{"compound": "beta-Si3N4", "space_group": "P63/m", "system": "P on Si's site next to interstitial O, charge -1", "method": "r²SCAN", "remark": "such values missed their lab check", "initial-state N 1s binding-energy shift from the perfect crystal (one atom 5.6 Å from the defect's centre) [eV]": -0.83}
{"compound": "GaN", "system": "Ti(Ga), charge +1", "method": "r²SCAN", "remark": "such values missed their lab check", "initial-state N 1s binding-energy shift from the perfect crystal (mean over 4 atoms 1.9 Å from the defect's centre) [eV]": 0.57, "initial-state N 1s binding-energy shift from the perfect crystal (one atom 3.2 Å from the defect's centre) [eV]": 0.44}
{"compound": "wurtzite AlN", "space_group": "P63mc", "system": "Si on Al's site, charge +1", "method": "r²SCAN", "remark": "such values missed their lab check", "initial-state N 1s binding-energy shift from the perfect crystal (one atom 1.8 Å from the defect's centre, the lower in value of 2 sorts there) [eV]": 1.21, "initial-state N 1s binding-energy shift from the perfect crystal (mean over 3 atoms 1.8 Å from the defect's centre, the higher in value of 2 sorts there) [eV]": 1.27, "initial-state N 1s binding-energy shift from the perfect crystal (one atom 3.1 Å from the defect's centre) [eV]": 0.42}
{"compound": "BN", "space_group": "F-43m", "system": "C on N's site, charge +1", "method": "r²SCAN", "remark": "such values missed their lab check", "initial-state N 1s binding-energy shift from the perfect crystal (one atom 2.5 Å from the defect's centre, the lower in value of 2 sorts there) [eV]": 0.68, "initial-state N 1s binding-energy shift from the perfect crystal (mean over 2 atoms 2.5 Å from the defect's centre, the higher in value of 2 sorts there) [eV]": 0.77, "initial-state N 1s binding-energy shift from the perfect crystal (mean over 6 atoms 2.6 Å from the defect's centre, the lower in value of 2 sorts there) [eV]": 0.42, "initial-state N 1s binding-energy shift from the perfect crystal (mean over 2 atoms 2.6 Å from the defect's centre, the higher in value of 2 sorts there) [eV]": 1.04, "initial-state N 1s binding-energy shift from the perfect crystal (one atom 2.7 Å from the defect's centre) [eV]": 0.98}
{"compound": "sinoite (Si2N2O)", "system": "V(O)–H(i) complex, charge -1", "method": "r²SCAN", "remark": "such values missed their lab check", "initial-state N 1s binding-energy shift from the perfect crystal (one atom 2.3 Å from the defect's centre) [eV]": -0.99, "initial-state N 1s binding-energy shift from the perfect crystal (one atom 2.5 Å from the defect's centre) [eV]": -0.96, "initial-state N 1s binding-energy shift from the perfect crystal (one atom 2.7 Å from the defect's centre) [eV]": -0.49, "initial-state N 1s binding-energy shift from the perfect crystal (one atom 2.8 Å from the defect's centre) [eV]": -0.53, "initial-state N 1s binding-energy shift from the perfect crystal (one atom 3.0 Å from the defect's centre) [eV]": -1.27, "initial-state N 1s binding-energy shift from the perfect crystal (one atom 3.2 Å from the defect's centre) [eV]": -0.64}